{"formula": "Ge (germanium)", "case": "interstitial hydrogen, charge state +1", "xc": "PBEsol (partly with r2SCAN force constants) + T-matrix", "remark": "not checked against measurements; the host's gap nearly or wholly closes in this functional; rough, as an atom is too loosely held to be harmonic", "resonance frequency for phonon scattering [THz]": 1.6}
{"formula": "the aqueous equilibrium [Zn(H2O)6]²⁺ + C2H2O2S²⁻ ⇌ [Zn(C2H2O2S)(H2O)4] + 2 H2O", "case": "ligand, in any protonation state: thioglycolate", "xc": "r2SCAN-D4/SMD//B3LYP-D4 with no outer waters", "remark": "the same calculation in ωB97M-V/SMD missed its lab check; the method's mean absolute error on like measurements is 8.8 log units", "decadic logarithm of the complexation constant at 25 °C": 23.2}
{"formula": "gaseous TaCl4(OSiH3)", "case": "name: tetrachloro(siloxo)tantalum", "xc": "ωB97X-D3(BJ)", "minimum Ta–Cl distance between central atom and ligand [Å]": 2.288, "longest Ta–Cl distance from the central atom to a ligand [Å]": 2.335, "Ta-O internuclear distance [Å]": 1.834, "minimum Cl-Ta-Cl angle [deg]": 89, "largest Cl–Ta–Cl bond angle [deg]": 177, "smallest Cl–Ta–O bond angle [deg]": 91}
{"formula": "dissociation step *Zn(C₂H₅)F → *ZnF + *C₂H₅ on the (110) facet of Mo", "xc": "harmonic transition-state theory on r2SCAN+rVV10//rev-vdW-DF2", "remark": "the same calculation in rev-vdW-DF2 missed its lab check on barriers", "decadic logarithm of the forward rate coefficient in s⁻¹ at 200 °C": 11.6, "decadic logarithm of the forward rate coefficient in s⁻¹ at 300 °C": 11.8, "decadic logarithm of the forward rate coefficient in s⁻¹ at 400 °C": 11.9, "log10(k_rev/s⁻¹) at 300 °C, per site at unit coverages": 4.4, "common logarithm of the reaction probability per molecule striking the surface from the gas at 300 °C": 0.0}
{"formula": "Hf₀.₅Zr₀.₅O₂ (Pca2₁)", "case": "stress-free, one Hf₁₆Zr₁₆O₆₄ SQS, homogeneous ferroelectric reversal, oxygen shifting across the cation planes via the Pbcm phase", "xc": "DFT (PBEsol)", "remark": "not checked against measurements", "switching barrier Eb [meV per formula unit]": 152.4, "c-axis spontaneous polarization, half the polarization change on switching [μC/cm²]": 67.0}
{"formula": "gas-phase DEA reaction OsO₃ + e⁻ → OsO₂⁻ + O", "xc": "CCSD(T)//ωB97X-D3(BJ)", "remark": "not checked against measurements; some of this molecule's thresholds have a large triples correction", "thermochemical reaction threshold ΔE(0 K) [eV]": 3.30}
{"formula": "aqueous half-reaction [Co(CH2N5)(H2O)5]²⁺ + e⁻ ⇌ [Co(CH2N5)(H2O)5]⁺", "case": "ligand, in any protonation state: 5-aminotetrazolate", "xc": "PBE0-D3(BJ)/SMD//B3LYP-D4 with 12 explicit outer waters", "remark": "the method's mean absolute error on like measurements is 0.19 V; a ligand is largely a radical, so the oxidation state is only formal", "standard reduction potential vs. SHE [V]": 1.57}
{"formula": "binding of C₃H₂O₄²⁻ to [Ga(H₂O)₆]³⁺ in water to give [Ga(C₃H₂O₄)(H₂O)₄]⁺ and 2 H₂O", "case": "ligand, in any protonation state: malonate", "xc": "PBE0-D3(BJ)/SMD//B3LYP-D4 with 12 explicit outer waters", "remark": "the same calculation in ωB97M-V/SMD missed its lab check; the method's mean absolute error on like measurements is 2.2 log units", "decadic logarithm of the complexation constant at 25 °C": 12.6}
{"formula": "(0001) surface of wurtzite CoO bearing 5.7 bridging OH groups per square nanometre, representing cobalt native oxide", "case": "reaction C6H6N* + H2 → aniline + H* at a full inhibitor layer of aniline (bound by aniline + OH* → C6H6N* + H2O; 3.6 per nm²), 1.40 nm² surface unit cell", "xc": "optB88-vdW//r2SCAN+rVV10", "remark": "r2SCAN+rVV10 missed its lab check on layers' densities and losses; includes a rearrangement of the surface; the reference surface relaxed to a lower form; the surface rearranged as it relaxed; this method nearly closes the oxide's gap", "activation energy from the adsorbed state [eV]": 0.60}
{"formula": "glassy Ga₂O₃", "case": "O atom (neighbours Ga at 1.87 Å (which has 5 O), Ga at 1.89 Å (5 O), Ga at 1.89 Å (4 O); 2.71 Å from the defect) at an O vacancy (charge +2; the missing O was bonded to 3 Ga; nearest metals Ga at 1.9 Å, Ga at 2.1 Å, Ga at 2.3 Å, Ga at 3.0 Å and Ga at 3.1 Å), 1 eV broadening, energies calibrated against the measured ZnO peak", "xc": "r2SCAN with half a core hole", "remark": "such values missed their lab check; a learned potential made the glass; includes a lasting rearrangement of the glass", "X-ray absorption onset E_onset at the O K edge (0.25 Mb criterion) [eV]": 532.86, "centroid energy of the O K-edge absorption spectrum between 528 and 548 eV [eV]": 539.62, "position of the 1st of 3 absorption peaks at the O K edge [eV]": 535.3, "energy of the 2nd of 3 maxima in the oxygen K-edge X-ray absorption spectrum [eV]": 537.9, "O K-edge XANES peak position (peak 3 of 3) [eV]": 540.8}
{"formula": "amorphous WO₃ with 4.1 × 10¹⁴ OH/cm² (model of W native oxide)", "case": "inhibitor layer of butylphosphonic acid (bound by BuPO3H2 + OH* → PC4H10O3* + H2O), 1.46 nm² surface unit cell", "xc": "HSE06-D3(BJ)//r2SCAN+rVV10", "remark": "r2SCAN+rVV10 missed its lab check on layers' densities and losses; one patch of a glass that a learned potential made", "differential reaction energy per molecule between coverages of 0 and 0.7 nm⁻² [eV]": -1.25}
{"formula": "4H-silicon carbide", "case": "interstitial hydrogen next to boron on the carbon site, 4H polytype, charge -1, spin 1/2, on the quasi-cubic site of C, about Cs symmetry, nucleus: C with 4 Si at 1.87 to 1.89 Å, 3.4 Å from the atom with the most spin, mean of 2 alike", "xc": "r2SCAN on HSE06 geometries", "remark": "this charge is never the stable one", "N↑ − N↓ in the atom's Voronoi cell [electrons]": 0.008}